DFT results

Within transition-state theory on HSE06-D3(BJ)//r²SCAN+rVV10, the reaction [C7H5O2]* + Hf(NMe2)4 → NMe2* + [C7H5O2]Hf(NMe2)3* (Hf(NMe2)4 = tetrakis(dimethylamido)hafnium) at a full inhibitor layer of benzoic acid (bound by PhCOOH + OH* → C7H5O2* + H2O; 5.0 per nm²), less one molecule per cell, on amorphous HfO2 with 6.7 OH per nm² (1.19 nm² cell, gas at 10 Pa) (remark: not checked against measurements; from a constrained structure, not a true saddle; one patch of a glass that a learned potential made; with estimated vibrations) is found to have a log10 of the first-order rate constant for reaction of the adsorbed species, in s⁻¹, at 250 °C of -31.5.